Simulation summary

| Compound | Space group | System | Theory | Remark | Theoretical band gap [eV] |
|---|---|---|---|---|---|
| Ge0.881Si0.119O2 | P42/mnm | random alloy | HSE | - | 4.04 |
| Hf(Se₁₋ₓOₓ)₂ (x = 0.037) | P-3m1, trigonal | substitutionally disordered alloy | HSE | The cell didn't keep the structure that is given, since its atoms moved up to 0.9 Å from their sites, so its values are those of a distorted form | 1.25 |